PW91 run on PtSTe [F-43m] finished: cell volume per atom = 25.9 Å^3/atom
LDA run on In3P2As [I-4m2] (remark: without LO-TO splitting) finished: highest phonon wavenumber at q = 0 (without LO–TO splitting) = 324 cm^-1
r²SCAN+rVV10 run on strontium zirconium lanthanum oxide Sr2ZrLaO6 [Fm-3m] finished: DOS within ~0.2 eV of E_F = 0.684 states/eV per atom
vdW-DF-C09 run on Zr2S3Se [P3m1], lattice parameters set to Sn2S3Se values finished: calculated minimum direct energy gap = 1.040 eV
r2SCAN run on Ti [Im-3m] finished: DOS within ~0.2 eV of E_F = 2.208 states/eV per atom, mean magnitude of the group velocity on the Fermi surface = 2.965 10⁵ m/s, structural energy difference ΔE relative to the fcc phase = 65.10 meV per atom
PBEsol run on Mo2Ag2Cu [I4mm] (remark: doubtful: it includes the strain energy of another functional's geometry) finished: ΔE_f = 0.42 eV per atom
r2SCAN run on chromium phosphide CrP [P-6m2] finished: calculated band-gap energy = 0.00 eV
PBEsol run on Zn2GeHfO6 [R3], under biaxial strain of +0.8% in the (0001) plane finished: out-of-plane strain normal to (0001) = -0.709 %